Formula, System, Functional, Remark, Activation energy from the adsorbed state [eV], Transition-state energy relative to the separated reactants [eV], ΔE‡_rev (adsorbed products) [eV], "Overall reaction barrier, maximum energy rise from any state to a subsequent state, including product desorption [eV]"
H-covered Si(110), "reaction PH3(g) + H* → PH2* + H2(g) (exchange with a surface group; the two bonds swap partners) at a surface Si atom, 1.25 nm² cell", ωB97M-V//r²SCAN+rVV10, not checked against measurements, 2.60, 2.43, 2.57, 2.60
α-cristobalite SiO2(101) with 4.9 single silanols per nm², "reaction O-H* + Si2Cl6 → O-Si(SiCl3)Cl2* + HCl (first ligand exchange; SiCl3 = trichlorosilyl), 1.63 nm² cell", ωB97M-V//r²SCAN+rVV10 with a CCSD(T) cluster correction, r2SCAN+rVV10 missed its lab check on barriers, 0.88, 0.23, 1.07, 0.88